Ca2ZrPt7P3 [I-4m2] by HSE06 => atomic volume 17.2 Å³/atom
Rb2WBr2I4 [I4/mmm] by SevenNet-l3i5 (machine-learned potential) => atomic volume 40.4 Å³/atom
Mg₂AgH₅ [#63] by vdW-DF2 => atomic volume 11.5 Å³/atom
Hg₃Zn₃SSe₅ [#156], +3.6% biaxial strain in the (0001) plane by PBEsol => atomic volume 26.1 Å³/atom